1. HfZrNb2N4 (No. 25): DFT (LDA) (remark: doubtful: it includes the strain energy of another functional's geometry) HfNbN2–ZrNbN2 mixing energy (P-6m2 endmembers as reference) 0.503 meV per atom